{"compound": "AsGa", "system": "W interstitial defect (Wᵢ), minimum-energy configuration at every charge state", "method": "r²SCAN", "P_min (q = +2, EF at VBM), lowest principal value of the elastic dipole tensor Pij (P > 0 for expansion) [eV]": 5.1, "middle eigenvalue of the elastic dipole tensor, charge state +2, EF at the valence band maximum (positive for lattice expansion) [eV]": 6.6, "largest principal value of the elastic dipole tensor in charge state +2 with the Fermi level at the VBM (positive for lattice expansion) [eV]": 6.6}